Within SCAN, MgNiP [P4/nmm] is found to have a D(E) averaged from about 0.2 eV below to about 0.2 eV above E_F of 0.486 states/eV per atom.
Within HSE03, hexagonal MoNiGa [P-62m] is found to have a D(E) averaged from about 0.2 eV below to about 0.2 eV above E_F of 0.935 states/eV per atom.
Within DFT (r2SCAN), B2 RuSi (strained +1.12% in shear between [110] and [001]) is found to have a D(E) averaged from about 0.2 eV below to about 0.2 eV above E_F of 0.099 states/eV per atom, a strain energy per atom of 0.400 meV per atom and a tangential stress of 0.959 GPa.
δ′-Ti2N was studied in AM05, where its D(E) averaged from about 0.2 eV below to about 0.2 eV above E_F equals 0.414 states/eV per atom.
tetragonal HfTi2AlB [P4/mmm] was studied in MS-B86bl, where its D(E) averaged from about 0.2 eV below to about 0.2 eV above E_F equals 0.559 states/eV per atom.
tetragonal Sr2MnO2Cl2 [I4/mmm] was studied in PBEsol+SOC, where its D(E) averaged from about 0.2 eV below to about 0.2 eV above E_F equals 0.304 states/eV per atom, its max. atomic spin moment m_s equals 4.067 μ_B and its largest magnitude of the atomic orbital moment μ_L equals 0.008 μ_B.
tetragonal TaNb2Ga [P4/mmm] was studied in MS-PBEl, where its D(E) averaged from about 0.2 eV below to about 0.2 eV above E_F equals 0.525 states/eV per atom and its Fermi velocity averaged over the Fermi surface equals 3.620 10⁵ m/s.
YZrAg2 [Amm2] was studied in HISS, where its D(E) averaged from about 0.2 eV below to about 0.2 eV above E_F equals 0.913 states/eV per atom and its Fermi velocity averaged over the Fermi surface equals 2.290 10⁵ m/s.
monoclinic InGa3NAs3 [Pm] (under biaxial strain of +3% in the (010) plane) was studied in HSEsol, where its D(E) averaged from about 0.2 eV below to about 0.2 eV above E_F equals 0.032 states/eV per atom, its strain energy per atom equals 21.44 meV per atom and its mean in-plane stress σ_∥ (positive = tensile) equals 5.422 GPa.
Within DFT (PBEsol), Zr2P2S [I4/mmm] is found to have a D(E) averaged from about 0.2 eV below to about 0.2 eV above E_F of 0.230 states/eV per atom.
tetragonal ScPtPd2 [P4/mmm] was studied in hybrid DFT (HSE06), where its D(E) averaged from about 0.2 eV below to about 0.2 eV above E_F equals 0.449 states/eV per atom, its Fermi velocity averaged over the Fermi surface equals 5.337 10⁵ m/s, its Hill-averaged shear modulus G_H equals 73.02 GPa, its Young's modulus (Voigt–Reuss–Hill average) equals 191.8 GPa, its single-crystal elastic constant C11 equals 234.8 GPa and its single-crystal elastic constant C12 equals 155.9 GPa.
Within hybrid DFT (HSE06), tetragonal CaVPt2Sn [I-4m2] is found to have a D(E) averaged from about 0.2 eV below to about 0.2 eV above E_F of 0.405 states/eV per atom.
Within DFT (PBEsol), orthorhombic HfV3CN3 [Amm2] (keeping the HfNb3CN3 lattice) is found to have a D(E) averaged from about 0.2 eV below to about 0.2 eV above E_F of 0.495 states/eV per atom.
Within DFT (LDA), HfZr2NbN4 [Pmm2] is found to have a D(E) averaged from about 0.2 eV below to about 0.2 eV above E_F of 0.349 states/eV per atom.
Within LDA (VWN), cubic Ti2RuRh [Fm-3m] is found to have a D(E) averaged from about 0.2 eV below to about 0.2 eV above E_F of 0.946 states/eV per atom and a Fermi velocity averaged over the Fermi surface of 3.182 10⁵ m/s.
Within r2SCAN+SOC, tetragonal Ir2CuAl [P4mm] is found to have a D(E) averaged from about 0.2 eV below to about 0.2 eV above E_F of 0.699 states/eV per atom and a Fermi velocity averaged over the Fermi surface of 3.483 10⁵ m/s.